Na3MnIn2 (Fd-3m)
functional: PBE
atomic volume: 26.4 Å³ per atom

Cd3STe2 (P3m1)
functional: PET-OMAD-S+D3(BJ) (machine-learned potential)
elastic stiffness coefficient c44: 11.83 GPa
ν (Hill average): 0.370
longitudinal sound velocity v_l (polycrystalline): 3.436 km/s
polycrystalline shear wave velocity: 1.559 km/s
θ_D^el: 168.8 K

Hf4S5TeSe2 (Cm)
functional: r²SCAN
atomic volume: 25.1 Å³ per atom

Ga2SeS, sheet
functional: PBE
remark: doubtful
valence band maximum below the vacuum level: 5.90 eV

LiBiS2 (Amm2)
functional: vdW-DF-C09
atomic volume: 22.4 Å³ per atom

Ca2Ti2MnO8 (C2/m), (001)-plane biaxial strain: +2%
functional: r2SCANh
largest atomic spin magnetic moment: 2.561 μB

MgZn5O6 (P3m1)
functional: vdW-DF-C09
theoretical lowest direct bandgap: 1.159 eV

VMo2CrN4 (P-3m1)
functional: MACE-MPA-0 (machine-learned potential)
atomic volume: 9.4 Å³ per atom

TaMoCo3Ni3 (Pm)
functional: PET-OMat-S (machine-learned potential)
formation energy per atom: -0.18 eV/atom

Y2Ni8GaAl (Cmmm), (010)-plane biaxial strain: +0.5%
functional: optB88-vdW
theoretical VBM–CBM gap: 0.00 eV

Sc2InBiO6 (Cm)
functional: SevenNet-0 (machine-learned potential)
min. optical phonon freq. at Γ (imag. as negative): 51.73 cm⁻¹

CuAu-ordered InGaSb2 (P-4m2)
functional: PET-OMat-S (machine-learned potential)
atomic volume: 33.2 Å³ per atom